cubic Cd3SnSe4 [Pm-3m, No. 221] was studied in LDA, where its N(E) within ~0.4 eV of EF equals 0.170 states/eV per atom, its G_VRH equals 33.10 GPa, its modulus of elasticity (Hill average) equals 86.56 GPa, its Γ-point frequency of the computational cell's topmost phonon branch equals 159.1 cm^-1, its mixing enthalpy with respect to Fm-3m CdSe and Fm-3m SnSe equals -8.844 meV per atom and its polycrystalline Poisson's ratio ν (Hill average) equals 0.307.